## β-gallium oxide (No. 12), (F_O–Li_Ga) defect complex, charge +1, spin 1, on the Ga site with 4 O at a mean 1.84 Å and the O site with 3 Ga at a mean 1.91 Å, about Cs symmetry, nucleus: Ga with 4 O at 1.83 to 1.86 Å, 3.27 Å from the atom with the most spin
PBEsol on HSE06 geometries results
remark: the sign means little, as η is near 1
e²qQ/h for ⁶⁹Ga: -16.2 MHz

## wurtzite GaN (P63mc), Li on Ga's site next to interstitial F, charge -2, spin 1/2, about Cs symmetry, nucleus: Ga with 4 N at 1.95 to 1.97 Å, 2.66 Å from the atom with the most spin
PBEsol on HSE06 geometries results
e²qQ/h for ⁶⁹Ga: 6.11 MHz
Voronoi spin population of the atom: 0.002 electrons